DFT results

Compound	Space group	Theory	Average volume per atom [A^3/atom]
Be1 P1 Rb1	P6$_{3}$/mmc	HSE	22.3
ordered VRhGa$_{0.5}$Al$_{0.5}$	P$\bar{6}$m2	HSE	13.5